Computed values

Task: estimate the transition-state theory on r2SCAN+rVV10 result for the reaction [C3H7O]* + Hf(NMe2)4 → NMe2* + [C3H7O]Hf(NMe2)3 (Hf(NMe2)4 = tetrakis(dimethylamido)hafnium) at a full inhibitor layer of isopropanol (bound by iPrOH + OH* → C3H7O* + H2O; 5.0 per nm²), less one molecule per cell, on amorphous HfO2 with 6.7 OH per nm² (1.19 nm² cell, gas at 10 Pa) (remark: not checked against measurements; an unconfirmed saddle; one patch of a glass that a learned potential made; with estimated vibrations).
Answer: log₁₀ of the Arrhenius prefactor for the surface reaction starting from the adsorbed state, in s⁻¹, at 250 °C 7.5 and lg(k/s⁻¹) for the reaction starting from the adsorbed state, 250 °C -20.6

Q: What does transition-state theory on r2SCAN+rVV10 give for the reaction MoO2(acac)2 → MoO2(acac)* + acac* (opening one of the surface's Si-Si bonds; MoO2(acac)2 = bis(acetylacetonato)dioxomolybdenum) on Si(100)-(2×1) with two H per dimer, one on each dimer atom (A = 2.36 nm², P = 10 Pa) (remark: this method missed its lab check on sticking probabilities; a higher saddle may lie on the way; an unconfirmed saddle; with estimated vibrations)?
A: The log₁₀ of the Arrhenius prefactor for the surface reaction starting from the adsorbed state, in s⁻¹, at 250 °C is 11.5 and the lg(k/s⁻¹) for the reaction starting from the adsorbed state, 250 °C is -5.2.

Task: estimate the transition-state theory on r2SCAN+rVV10 result for the reaction SiMe3(NMe2) → SiMe3* + NMe2* (SiMe3(NMe2) = (dimethylamino)trimethylsilane) on amorphous Ta2O5 surface with an OH density of 4.7 nm⁻² (A = 1.27 nm², P = 10 Pa) (remark: this method missed its lab check on sticking probabilities; one patch of a glass that a learned potential made; the slab has a lower form; with estimated vibrations).
Answer: log₁₀ of the Arrhenius prefactor for the surface reaction starting from the adsorbed state, in s⁻¹, at 250 °C 12.8 and lg(k/s⁻¹) for the reaction starting from the adsorbed state, 250 °C 4.3

Task: estimate the transition-state theory on r2SCAN+rVV10 result for the reaction O-[C4H12NSi]* + Hf(NMe2)4 → O-Hf(NMe2)3* + [C4H12NSi]NMe2 (Hf(NMe2)4 = tetrakis(dimethylamido)hafnium) at a full inhibitor layer of bis(dimethylamino)dimethylsilane (bound by SiMe2(NMe2)2 + H* → SiC4H12N* + C2H7N; 2.0 per nm²) on amorphous MoO3 with 4.1 OH/nm² (model of the native oxide on Mo) (A = 1.46 nm², P = 10 Pa) (remark: not checked against measurements; an unconfirmed saddle; its electronic state is in doubt; one patch of a glass that a learned potential made; with estimated vibrations).
Answer: log₁₀ of the Arrhenius prefactor for the surface reaction starting from the adsorbed state, in s⁻¹, at 250 °C 13.6

Task: estimate the transition-state theory on r2SCAN+rVV10 result for the reaction [C2H5O]* + MoF6 → F* + [C2H5O]MoF5 at a full inhibitor layer of ethanol (bound by EtOH → C2H5O* + ½ H2; 6.7 per nm²) on clean (110) surface of tungsten (A = 1.48 nm², P = 10 Pa) (remark: not checked against measurements; from a constrained structure, not a true saddle; the adsorbed precursor is ionized, so this holds only at about one per cell; the top may be a constrained point on the way into the layer; with estimated vibrations).
Answer: log₁₀ of the Arrhenius prefactor for the surface reaction starting from the adsorbed state, in s⁻¹, at 400 °C 12.2 and lg(k/s⁻¹) for the reaction starting from the adsorbed state, 400 °C 2.8

Q: What does transition-state theory on r2SCAN+rVV10 give for the reaction HfI4 → HfI3* + I* at a full inhibitor layer of acetic acid (bound by AcOH → C2H3O2* + ½ H2; 7.6 per nm²), less one molecule per cell, on clean (0001) surface of ruthenium (A = 1.57 nm², P = 10 Pa) (remark: not checked against measurements; from a constrained structure, not a true saddle; the top may be a constrained point on the way into the layer; with estimated vibrations)?
A: The log₁₀ of the Arrhenius prefactor for the surface reaction starting from the adsorbed state, in s⁻¹, at 250 °C is 12.7.

Task: estimate the transition-state theory on r2SCAN+rVV10 result for the reaction [C4H9S]* + Si(NCO)4 → NCO* + [C4H9S]Si(NCO)3 at a full inhibitor layer of butanethiol (bound by BuSH → C4H9S* + ½ H2; 5.9 per nm²), less one molecule per cell, on clean (110) surface of molybdenum (A = 1.54 nm², P = 10 Pa) (remark: not checked against measurements; from a constrained structure, not a true saddle; the top may be a constrained point on the way into the layer; with estimated vibrations).
Answer: log₁₀ of the Arrhenius prefactor for the surface reaction starting from the adsorbed state, in s⁻¹, at 250 °C 7.6 and lg(k/s⁻¹) for the reaction starting from the adsorbed state, 250 °C -2.9

Q: What does transition-state theory on r2SCAN+rVV10 give for the reaction [C6H6N]* + Ru(tmm)(CO)3 → [C6H6N]Ru(tmm)(CO)2* + CO (Ru(tmm)(CO)3 = tricarbonyl(trimethylenemethane)ruthenium) at a full inhibitor layer of aniline (bound by aniline → C6H6N* + H*; 3.6 per nm²) on bare CoSi2(111), ending in a Si-Co-Si trilayer (1.10 nm² cell, gas at 10 Pa) (remark: not checked against measurements; from a constrained structure, not a true saddle; with estimated vibrations)?
A: The log₁₀ of the Arrhenius prefactor for the surface reaction starting from the adsorbed state, in s⁻¹, at 250 °C is 10.7 and the lg(k/s⁻¹) for the reaction starting from the adsorbed state, 250 °C is -40.9.

Q: What does transition-state theory on r2SCAN+rVV10 give for the reaction O-H* + Ru(tmm)(CO)3 → O-Ru(CO)3(tmm·H)* (Ru(tmm)(CO)3 = tricarbonyl(trimethylenemethane)ruthenium) at a full inhibitor layer of phenol (bound by phenol + OH* → C6H5O* + H2O; 4.1 per nm²), less one molecule per cell, on amorphous SiO2 surface with an OH density of 4.1 nm⁻² (A = 1.45 nm², P = 10 Pa) (remark: not checked against measurements; from a constrained structure, not a true saddle; one patch of a glass that a learned potential made; the slab has a lower form; with estimated vibrations)?
A: The log₁₀ of the Arrhenius prefactor for the surface reaction starting from the adsorbed state, in s⁻¹, at 250 °C is 11.9 and the lg(k/s⁻¹) for the reaction starting from the adsorbed state, 250 °C is -4.3.

Task: estimate the transition-state theory on r2SCAN+rVV10 result for the reaction O-[C6H11]* + MoO2Cl2 → O-MoOCl2(O[C6H11])* at a full inhibitor layer of 3-hexyne (bound by hexyne + H* → C6H11*; 2.8 per nm²) on OH-covered wurtzite CoO(0001) (5.7 bridging OH/nm²) as a model for the native oxide on Co (A = 1.40 nm², P = 10 Pa) (remark: not checked against measurements; an unconfirmed saddle; its electronic state is in doubt; with estimated vibrations).
Answer: log₁₀ of the Arrhenius prefactor for the surface reaction starting from the adsorbed state, in s⁻¹, at 400 °C 11.5 and lg(k/s⁻¹) for the reaction starting from the adsorbed state, 400 °C 5.6

Q: What does transition-state theory on r2SCAN+rVV10 give for the reaction [C6H6N]* + Mo(MeCp)(CO)2(NO) → [C6H6N]Mo(MeCp)(CO)(NO)* + CO (Mo(MeCp)(CO)2(NO) = dicarbonyl(methylcyclopentadienyl)(nitrosyl)molybdenum) at a full inhibitor layer of aniline (bound by aniline → C6H6N* + ½ H2; 4.5 per nm²), less one molecule per cell, on TiN(100) (clean surface) (A = 1.78 nm², P = 10 Pa) (remark: not checked against measurements; from a constrained structure, not a true saddle; its electronic state is in doubt; with estimated vibrations)?
A: The log₁₀ of the Arrhenius prefactor for the surface reaction starting from the adsorbed state, in s⁻¹, at 250 °C is 10.5 and the lg(k/s⁻¹) for the reaction starting from the adsorbed state, 250 °C is -3.4.

Q: What does transition-state theory on r2SCAN+rVV10 give for the reaction MoCl5 → MoCl4* + Cl* at a full inhibitor layer of 1,2-ethanedithiol (bound by ethanedithiol + OH* → C2H5S2* + H2O; 2.7 per nm²) on amorphous Al2O3 surface with an OH density of 7.2 nm⁻² (A = 1.11 nm², P = 10 Pa) (remark: not checked against measurements; from a constrained structure, not a true saddle; one patch of a glass that a learned potential made; the slab has a lower form; with estimated vibrations)?
A: The log₁₀ of the Arrhenius prefactor for the surface reaction starting from the adsorbed state, in s⁻¹, at 400 °C is 12.0 and the lg(k/s⁻¹) for the reaction starting from the adsorbed state, 400 °C is 2.4.